1. monoclinic Cd₄Hg₂SeSTe₄ (No. 5): Stillinger-Weber (force field) transverse sound velocity vt of the polycrystalline aggregate 1.778 km s⁻¹, Debye temperature (elastic) 187.8 K
2. BaCa2As2 (Cmc21): DFT (PBEsol) (remark: doubtful) εs 22.4
3. E-phase TiNiSi (010), slab thickness = 3.6 Å: DFT (PBEsol) vacuum work function 4.53 eV
4. orthorhombic YPb₂VO₆ (No. 38): PET-OMat-S (machine-learned potential) bulk modulus B 56 GPa
5. SnGe2O6 (C2): SevenNet-0 (machine-learned potential) transverse sound velocity vt of the polycrystalline aggregate 1.968 km s⁻¹, Debye temperature (elastic) 260.8 K
6. tetragonal ordered Zn₀.₂₅Cd₀.₇₅Se (No. 121): HSE06 hybrid DFT theoretical band-gap energy 1.52 eV
7. tetragonal Bi₂O₂Se (No. 139), neutral bismuth vacancy (V_Bi), vs. pure elements, 25 atoms/cell: PW91 (remark: doubtful: it includes the strain energy of another functional's geometry) defect formation energy 4.10 eV
8. Ti₂InN MAX phase: DFT (PBEsol) density of states within about 0.4 eV of the Fermi energy 0.519 states/eV per atom
9. tetragonal Al₃As₂Bi (100) (No. 119), slab thickness = 10.4 Å: DFT (PBE) (remark: doubtful: it includes the strain energy of another functional's geometry) surface formation energy 0.53 J/m2
10. monoclinic ScTaS₆ (No. 6), neutral sulfur vacancy (V_S) (site 6 of 6), periodic cell with 32 atoms: rev-vdW-DF2 (remark: doubtful: the moment doesn't fit the electron count, so bands are partly filled on this k-mesh) total spin moment ms of the cell 1.175 μ_B, largest on-site spin moment 0.143 μ_B
11. L12 LaSn3 (Pm-3m), (111) surface, 11.1 Å film: DFT (PBE) theoretical band-gap energy 0.00 eV [experiment: bulk LaSn3 (Pm-3m): band gap = 0 eV (a metal, no gap)]
12. monoclinic ordered NbMoSe₂.₅Te₁.₅ (No. 6), neutral molybdenum vacancy (V_Mo) (site 1 of 2), vs. pure elements, 24 atoms/cell: r²SCAN+rVV10 (remark: doubtful: it includes the strain energy of another functional's geometry) defect formation energy 3.77 eV